## wurtzite GaN (P63mc), Ca on Ga's site next to Sc on Ga's site, charge 0, spin 1/2, about C1 symmetry, nucleus: Ga with 4 N at 1.92 to 1.99 Å, 1.99 Å from the atom with the most spin
r²SCAN on HSE06 geometries results
⁶⁹Ga quadrupole coupling constant: 22.7 MHz
Voronoi spin population of the atom: -0.006 electrons

## β-Ga₂O₃, Cd_Ga, charge +1, spin 1, on the Ga site with 6 O at a mean 2.00 Å, about Cs symmetry, nucleus: Ga with 6 O at 1.93 to 2.04 Å, 2.01 Å from the atom with the most spin, mean of 2 alike
r²SCAN on HSE06 geometries results
⁶⁹Ga quadrupole coupling constant: 7.92 MHz
Voronoi spin population of the atom: -0.004 electrons